DFT results

## BaPtAuBi₂ [No. 11]
PBEsol results
bulk modulus: 73 GPa